DFT results

NbPd2Al3 (P4/mmm)
functional: PET-OMAD-S (machine-learned potential)
elastic constant C44: 93.78 GPa
ν_VRH: 0.345
polycrystalline P-wave velocity: 5.529 km/s
vt (polycrystal): 2.687 km/s
θD from the mean sound velocity: 365.6 K

Sr2PbS3 (P-3m1)
functional: PET-MAD-S 1.6 (machine-learned potential)
elastic constant C44: 43.02 GPa
ν_VRH: 0.241
polycrystalline P-wave velocity: 4.494 km/s
vt (polycrystal): 2.625 km/s
θD from the mean sound velocity: 287.4 K

Mg2Pb3S5 (R-3m)
functional: MACE-MPA-0 (machine-learned potential)
elastic constant C44: 38.21 GPa
ν_VRH: 0.294
polycrystalline P-wave velocity: 3.943 km/s
vt (polycrystal): 2.131 km/s
θD from the mean sound velocity: 248.1 K

ScZr2ZnN (P4/mmm)
functional: PET-OMat-S (machine-learned potential)
elastic constant C44: 79.82 GPa
ν_VRH: 0.237
polycrystalline P-wave velocity: 6.393 km/s
vt (polycrystal): 3.753 km/s
θD from the mean sound velocity: 478.2 K

In2ScAl2N5 (R3m)
functional: MACE-MPA-0 (machine-learned potential)
elastic constant C44: 49.38 GPa
ν_VRH: 0.313
polycrystalline P-wave velocity: 6.659 km/s
vt (polycrystal): 3.476 km/s
θD from the mean sound velocity: 485.6 K

LaRuBN (P4/nmm)
functional: MACE-MPA-0 (machine-learned potential)
elastic constant C44: 38.07 GPa
ν_VRH: 0.346
polycrystalline P-wave velocity: 4.720 km/s
vt (polycrystal): 2.287 km/s
θD from the mean sound velocity: 316.9 K

LaTiZnGe2 (I-4m2)
functional: PET-OMat-S (machine-learned potential)
elastic constant C44: 44.02 GPa
ν_VRH: 0.277
polycrystalline P-wave velocity: 4.605 km/s
vt (polycrystal): 2.559 km/s
θD from the mean sound velocity: 310.0 K

La2YAlO6 (R-3)
functional: PET-MAD-S 1.6+D3(BJ) (machine-learned potential)
elastic constant C44: 34.61 GPa
ν_VRH: 0.367
polycrystalline P-wave velocity: 5.771 km/s
vt (polycrystal): 2.643 km/s
θD from the mean sound velocity: 378.0 K

BaCuGaSi2 (I-4m2)
functional: PET-OMat-S (machine-learned potential)
elastic constant C44: 43.44 GPa
ν_VRH: 0.279
polycrystalline P-wave velocity: 4.622 km/s
vt (polycrystal): 2.558 km/s
θD from the mean sound velocity: 311.5 K

MgZn4O5 (R-3m)
functional: SevenNet-0 (machine-learned potential)
elastic constant C44: 43.38 GPa
ν_VRH: 0.362
polycrystalline P-wave velocity: 6.313 km/s
vt (polycrystal): 2.937 km/s
θD from the mean sound velocity: 455.9 K

scandium oxysulphide (P-3m1)
functional: PET-OMAD-S (machine-learned potential)
elastic constant C44: 92.03 GPa
ν_VRH: 0.277
polycrystalline P-wave velocity: 7.942 km/s
vt (polycrystal): 4.414 km/s
θD from the mean sound velocity: 618.8 K

TiNbAl (P6_3/mmc)
functional: PET-MAD-S 1.6 (machine-learned potential)
elastic constant C44: 63.35 GPa
ν_VRH: 0.256
polycrystalline P-wave velocity: 6.551 km/s
vt (polycrystal): 3.750 km/s
θD from the mean sound velocity: 484.5 K

PbSi4C5 (P3m1)
functional: PET-MAD-S 1.6 (machine-learned potential)
elastic constant C44: 106.4 GPa
ν_VRH: 0.208
polycrystalline P-wave velocity: 8.192 km/s
vt (polycrystal): 4.973 km/s
θD from the mean sound velocity: 717.5 K

LiBa2SbO (P4/mmm)
functional: MACE-MPA-0 (machine-learned potential)
elastic constant C44: 33.88 GPa
ν_VRH: 0.230
polycrystalline P-wave velocity: 3.687 km/s
vt (polycrystal): 2.183 km/s
θD from the mean sound velocity: 238.0 K

MgHfZn4 (P6/mmm)
functional: PET-OMAD-S (machine-learned potential)
elastic constant C44: 27.09 GPa
ν_VRH: 0.251
polycrystalline P-wave velocity: 4.146 km/s
vt (polycrystal): 2.391 km/s
θD from the mean sound velocity: 311.8 K

SrRuSi3 (I4mm)
functional: PET-OMat-S (machine-learned potential)
elastic constant C44: 51.48 GPa
ν_VRH: 0.293
polycrystalline P-wave velocity: 5.674 km/s
vt (polycrystal): 3.069 km/s
θD from the mean sound velocity: 386.3 K